Compound & Symmetry & Method & Result \\
\hline
zinc-blende SiGe & F-43m & SCAN & formation energy 0.03 eV/atom \\
SnSi3C2Ge2 & Amm2 & SCAN & density of states within about 0.2 eV of the Fermi level 0.207 states/eV per atom \\